Calculated properties

At the HSE06 hybrid DFT level, C on Si's site near the interface of SiO2 on the polar faces of 4H-SiC (3.8 Å into the 4H-SiC from interface 2, the C face, (000-1), of 4H-SiC against SiO2) (remark: one site in one model; one charge is only metastable; its depth differs with its charge; this method missed its lab check) shows a transition level above valence band of 4H-SiC (+1/0) of -0.30 eV.